| compound | space group | functional | logarithmic average phonon frequency ω_log [meV] | defect-free London length λL [nm] | clean-limit coherence length [nm] | superconducting gap anisotropy on the Fermi surface [%] | λ⟨ω²⟩ [meV²] |
|---|---|---|---|---|---|---|---|
| InGe₇ | P4̄3m | PBEsol | 11.9 | 62 | 328 | 18 | 191 |